RuO4 adsorbed on a free-standing hexagonal BN monolayer, coverage 0.74 per nm², intact by r²SCAN+rVV10 -> shortest nonbonded distance from O of the adsorbed species to B of the substrate surface 2.91 Å, largest Δd(Ru-O) on adsorption 0.003 Å